DFT results

[HSE06] Fe1 N3 Sr3 (P6₃/m), point defect Ba_Sr, 1/12 substitution: density of states within about 0.4 eV of the Fermi energy = 0.149 states/eV per atom, total magnetic moment per cell = 0.007 μ_B, largest on-site spin moment = 2.040 μ_B
[LDA] Au3Bi5Sb (P31m), neutral B interstitial, 27-atom cell: density of states within about 0.4 eV of the Fermi energy = 0.463 states/eV per atom
[r2SCAN] Al1 Ga3 Li8 Rh4 (P-43m): density of states within about 0.4 eV of the Fermi energy = 0.289 states/eV per atom, excess enthalpy over a mechanical mixture of F-43m Li₂RhGa and F-43m Li₂RhAl = -0.867 meV per atom
[LDA] ZnGeAs₂ (zinc germanium arsenide) (P-4m2), point defect Sn_Ge, 1/8 substitution: density of states within about 0.4 eV of the Fermi energy = 0.085 states/eV per atom
[HSE06] AlB2-type yttrium disilicide, point defect Ir_Si, 1/24 substitution: density of states within about 0.4 eV of the Fermi energy = 0.399 states/eV per atom
[r2SCAN+SOC] B6 Ta1 Ti2 (P-31m), neutral point defect Ta_Ti, 54 atoms/cell: density of states within about 0.4 eV of the Fermi energy = 0.219 states/eV per atom
[optB88-vdW] Ca3 In1 Pt8 (R3m), point defect Sn_In, 1/4 substitution: density of states within about 0.4 eV of the Fermi energy = 0.491 states/eV per atom
[WC] In2AlF6 (C2/m): density of states within about 0.4 eV of the Fermi energy = 0.058 states/eV per atom
[SOGGA] Ag4 Ba1 Ca2 La1 (R-3m): density of states within about 0.4 eV of the Fermi energy = 0.715 states/eV per atom
[r2SCAN+SOC] La5 Mg4 Sr1 (P4/mmm), neutral point defect V_Mg (site 1 of 2), 40 atoms/cell: density of states within about 0.4 eV of the Fermi energy = 1.175 states/eV per atom
[r2SCAN] Hf10 Pd5 Pt1 (Cmmm), dopants close together: density of states within about 0.4 eV of the Fermi energy = 0.698 states/eV per atom, energy change ΔE on forming the pair from isolated defects = 0.067 eV
[PBEsol] Co5 Ta2 W1 (Pmmm): density of states within about 0.4 eV of the Fermi energy = 1.016 states/eV per atom